crystalline silicon (Fd-3m) with 7.7×10²⁰ cm⁻³ of aluminum impurities occupying 1.56% of the lattice sites, without spin-orbit coupling, periodic arrangement of neutral dopant atoms, undoped bulk r2SCAN cell dimensions by HSE06 on r²SCAN geometries (remark: this method missed its lab check) → theoretical host band gap change from the same number of free holes alone (jellium countercharge, no dopant atoms) -0.007 eV, Drude effective mass of the pure host with as many valence-band holes on a homogeneous negative background 0.367 m0, unscreened ħω_p (undoped host, same hole concentration in jellium) 1.70 eV
GaAs (space group F-43m) doped with 3.4×10²⁰ cm⁻³ Zn occupying 1.56% of the Ga sublattice, without spin-orbit coupling, periodic arrangement of neutral dopant atoms, undoped bulk r2SCAN cell dimensions by LAK on r²SCAN geometries (remark: the same calculation in HSE06 missed its lab check) → theoretical host band gap change from the same number of free holes alone (jellium countercharge, no dopant atoms) 0.000 eV, absorption-edge upshift ΔE (undoped host + jellium, same hole concentration p) 0.281 eV, Drude effective mass of the pure host with as many valence-band holes on a homogeneous negative background 0.411 m0, unscreened ħω_p (undoped host, same hole concentration in jellium) 1.07 eV